PBEsol+DMFT gives Br6 K4 Mn1 [R-3c, No. 167] a max. long-lived d moment (PM state) of 4.876 μB and an instantaneous d-shell moment (maximum over sites) of 4.888 μB.
hybrid DFT (HSE06) predicts that BaRuRhP2 [I-4m2] has an average DOS within approximately ±0.2 eV of the Fermi level of 0.273 states/eV per atom.
DFT (r2SCAN) predicts that the (10-10) face of Ca1 Mg1 Sc2 Zn4 [R-3m, No. 166] (6.8 Å thin film) has a surface energy of 1.17 J/m².
DFT (LDA) predicts that the (100) surface of V3Co7 [C2/m] (6.2 Å film) (remark: doubtful: it includes the strain energy of another functional's geometry) has a surface energy of 3.53 J/m².
rMS-RPBEl gives In3 S6 Sb1 [P21/m, No. 11] a theoretical minimum vertical band gap of 1.794 eV.
hybrid DFT (HSE06) gives the (1 0 0) face of In1 N3 Sc1 Y1 [P4/nmm, No. 129] (9.9 Å thin film) a theoretical band-gap energy of 1.52 eV.
BEEF-vdW predicts that Pt1 Sc1 Zn1 [P-62m, No. 189] has an average DOS within approximately ±0.4 eV of the Fermi level of 0.714 states/eV per atom.
r²SCAN+D4 gives an ultrathin sheet of As1 Sb1 Te3 [C2/m, No. 12] (2L) a theoretical minimum vertical band gap of 0.477 eV.